Computed values

At the optB88-vdW//r²SCAN+rVV10 level, the reaction [C2H3O2]* + HfCl4 → Cl* + [C2H3O2]HfCl3* at a full inhibitor layer of acetic acid (bound by AcOH + OH* → C2H3O2* + H2O; 6.7 per nm²), less one molecule per cell, on OH-terminated amorphous HfO2 (6.7 OH nm⁻²) (slab cell with a surface area of 1.19 nm²) (remark: not checked against measurements; in the adsorbed product the ligand only bridges to the surface; one patch of a glass that a learned potential made) shows a reaction energy (from the separated reactants to the adsorbed products) of -1.46 eV.
At the HSE06-D3(BJ)//r²SCAN+rVV10 level, the reaction O-H* + Ru(EtCp)2 → O-Ru(EtCp)* + EtCpH (Ru(EtCp)2 = bis(ethylcyclopentadienyl)ruthenium) at a full inhibitor layer of bis(dimethylamino)dimethylsilane (bound by SiMe2(NMe2)2 + H* → SiC4H12N* + C2H7N; 1.8 per nm²), less one molecule per cell, on OH-terminated amorphous Al2O3 (7.2 OH nm⁻²) (slab cell with a surface area of 1.11 nm²) (remark: not checked against measurements; one patch of a glass that a learned potential made; the slab has a lower form) shows a reaction energy (from the separated reactants to the adsorbed products) of 0.62 eV and a reaction energy (from the separated reactants to the separated products) of 1.45 eV.
According to r²SCAN+rVV10//rev-vdW-DF2, the reaction Mo((CH3)3CNH)((CH3)3CN)(NH)* → Mo((CH3)3CN)2(NH)* + H* on Mo/N-terminated β-Mo2N(001) (remark: this method puts whole depositions too far uphill) has a reaction energy (each species adsorbed separately) of -0.36 eV.
At the RPBE//rev-vdW-DF2 level, the reaction SiC* → C* + Si* on Si-terminated tetragonal MoSi2(112) (remark: not checked against measurements; the surface itself rearranges) shows a reaction energy (each species adsorbed separately) of 0.72 eV.
At the optB88-vdW//r²SCAN+rVV10 level, the reaction Hf(MeCp)2Me(OMe) → Hf(MeCp)2(OMe)* + Me* (Hf(MeCp)2Me(OMe) = methoxo(methyl)bis(methylcyclopentadienyl)hafnium) at a full inhibitor layer of butanethiol (bound by BuSH → C4H9S* + ½ H2; 6.1 per nm²), less one molecule per cell, on bare Cu(111) (1.48 nm² cell) (remark: not checked against measurements; a product has no bond to the surface, and might desorb; a surface atom is drawn up, over an unknown barrier) shows a reaction energy (from the separated reactants to the adsorbed products) of 0.83 eV.
At the r²SCAN+rVV10 level, the reaction C6H6N* + H2O → aniline + OH* at a full inhibitor layer of aniline (bound by aniline + OH* → C6H6N* + H2O; 4.2 per nm²) on Cu2O(100) with bridging OH at an areal density of 5.6/nm², standing in for copper's native oxide (slab cell with a surface area of 1.43 nm²) (remark: this method missed its lab check on layers' densities and losses) shows a reaction energy (from the separated reactants to the separated products) of 0.57 eV.
At the RPBE//rev-vdW-DF2 level, the reaction CH3C* → CH3* + C* on Si-terminated MnP-type RhSi(011) (axes b < a < c) (remark: not checked against measurements) shows a reaction energy (each species adsorbed separately) of 0.01 eV.
According to optB88-vdW//rev-vdW-DF2, the step in which adsorbed CH2CC and adsorbed O react to give adsorbed CHCC and adsorbed OH on Mo(110) (remark: not checked against measurements) has a reaction energy (each species adsorbed separately) of 0.78 eV.
At the rev-vdW-DF2 level, the reaction Cu(Cp)* → Cu(cyclo[CCHCHCHCH])* + H* on Al-terminated θ-CuAl2(001) (remark: this method puts whole depositions too far uphill) shows a reaction energy (each species adsorbed separately) of 0.10 eV.
At the rev-vdW-DF2//r²SCAN+rVV10 level, the reaction Si-H* + SiMe3(NMe2) → Si-SiMe3* + HNMe2 (SiMe3(NMe2) = (dimethylamino)trimethylsilane) on β-Si3N4(0001) (surface groups per nm²: 6.0 Si-H, 6.0 NH) (slab cell with a surface area of 1.50 nm²) (remark: not checked against measurements) shows a reaction energy (from the separated reactants to the adsorbed products) of 0.11 eV, a reaction energy (from the separated reactants to the separated products) of 0.52 eV and a desorption energy of the gaseous product of 0.41 eV.
At the optB88-vdW//rev-vdW-DF2 level, the reaction ZnF* + H* → Zn* + HF* on Ir(111) (remark: this method puts whole depositions too far uphill) shows a reaction energy (each species adsorbed separately) of 0.85 eV.
According to RPBE//r²SCAN+rVV10, the reaction MoCl5 → MoCl4* + Cl* on NiSi(010) without adsorbates, in the Pnma convention that takes b as the shortest axis (slab cell with a surface area of 1.13 nm²) (remark: not checked against measurements; the slab has a lower form) has a reaction energy (from the separated reactants to the adsorbed products) of -2.62 eV.
At the optB88-vdW//rev-vdW-DF2 level, CH2CCH* → CHCCH* + H* on W(110) (remark: not checked against measurements) shows a reaction energy (each species adsorbed separately) of -0.09 eV.
At the HSE06-D3(BJ)//r²SCAN+rVV10 with a ωB97M-V cluster correction level, the etch step H(g) → H (on its neighbour Ge), with the surface's Si-Ge parted (the first reaction of H• near the Si-Ge back bond of (*Ge)2(*GeH)SiH; Ge in place of three of the site's Si neighbours) on (2×1)-reconstructed Si(100) carrying one H on every dimer atom (A = 1.18 nm² per surface cell) (remark: not checked against measurements) shows a reaction energy (from the separated reactants to the product) of -0.81 eV.
According to r²SCAN+rVV10, the etch step (*Ge)(*GeF)(*Si)SiF + F2(g) → (*Ge)(*Si)SiF2 + *GeF2 (F2 breaking the Si-Ge dimer bond) on Si0.5Ge0.5(100)-(2×1) with one F per dimer atom (one Si at the site coordinated before the step to F at 1.59 Å, Si at 2.36 Å and Ge at 2.39 and 2.47 Å, 1.22 nm² simulation cell) (remark: not checked against measurements; one random arrangement of the alloy) has a reaction energy (from the separated reactants to the product) of -7.78 eV.
According to r²SCAN+rVV10//rev-vdW-DF2, the dissociation of adsorbed RuI into adsorbed Ru and I on Ru(0001) (remark: this method puts whole depositions too far uphill; a pose with a barely broken bond is lower) has a reaction energy (each species adsorbed separately) of -0.57 eV.
At the optB88-vdW//rev-vdW-DF2 level, the reaction TiI4* + SiI3* → TiI3* + SiI4* on Si-terminated C49-TiSi2(021) (axes a < c < b) (remark: this method puts whole depositions too far uphill; the surface itself rearranges; an adsorbate has partly split) shows a reaction energy (each species adsorbed separately) of 1.12 eV.
At the optB88-vdW//r²SCAN+rVV10 level, the reaction O-H* + RuCp2 → O-Ru(C5H5)* + CpH (RuCp2 = bis(cyclopentadienyl)ruthenium) on wurtzite CoO(0001) with 5.7 bridging OH per nm² (a model of cobalt's native oxide) (1.40 nm² cell) (remark: not checked against measurements; this method nearly closes the oxide's gap) shows a reaction energy (from the separated reactants to the adsorbed products) of 0.06 eV, a reaction energy (from the separated reactants to the separated products) of 1.05 eV, a reaction energy (from the separated reactants to the separated products, with the surface annealed) of 0.92 eV and a desorption energy of the gaseous product of 0.99 eV.
According to rev-vdW-DF2//r²SCAN+rVV10, the reaction H* + H* → H2(g) (recombinative desorption) at neighbouring atoms of two dimers in one row (Ge-H and Ge-H) on otherwise clean Ge(001)-2×1, with one As atom as the first atom's partner in its dimer (2.56 nm² cell) (remark: not checked against measurements) has a reaction energy (to the separated products) of 0.88 eV, a reaction energy (to the adsorbed products, before desorption) of 0.83 eV and a desorption energy of the gaseous product of 0.05 eV.
At the rev-vdW-DF2//r²SCAN+rVV10 level, the reaction H* + H* → H2(g) (recombinative desorption) at the two atoms of one dimer (Si-H and Si-H) on otherwise clean Si(001)-2×1, with one As atom in the nearest like top site that isn't bonded to the site (2.36 nm² cell) (remark: not checked against measurements) shows a reaction energy (to the separated products) of 1.87 eV, a reaction energy (to the adsorbed products, before desorption) of 1.80 eV and a desorption energy of the gaseous product of 0.07 eV.
According to RPBE//rev-vdW-DF2, splitting of chemisorbed PH2 into adsorbed PH and a hydrogen adatom on Al-terminated RuAl(100) (remark: not checked against measurements) has a reaction energy (each species adsorbed separately) of 0.10 eV.
At the rev-vdW-DF2 level, the reaction AlI* + H* → Al* + HI* on Al-terminated γ-TiAl(110) (remark: this method puts whole depositions too far uphill) shows a reaction energy (each species adsorbed separately) of 2.48 eV.
At the RPBE//r²SCAN+rVV10 level, the reaction Br* + H* → HBr(g) (recombinative desorption) at neighbouring atoms of two dimers in one row (Ge-Br and Ge-H) on Ge(001) 2×1 surface without co-adsorbates (lateral cell area of 2.56 nm²) (remark: not checked against measurements) shows a reaction energy (to the separated products) of 1.29 eV.
According to rev-vdW-DF2//r²SCAN+rVV10, the reaction Ru(chd)(CO)2* + H2 → Ru(chd)(CO)(H2)* + CO on methylated amorphous SiO2 (a model of SiOCH), with 2.8 Si-CH3 and 1.4 OH per nm², carrying the product of Ru(chd)(CO)3 → Ru(chd)(CO)2* + CO (slab cell with a surface area of 1.45 nm²) (remark: not checked against measurements; one patch of a glass that a learned potential made; the slab may have a lower form) has a reaction energy (from the separated reactants to the adsorbed products) of 1.33 eV, a reaction energy (from the separated reactants to the separated products) of 1.48 eV and a desorption energy of the gaseous product of 0.15 eV.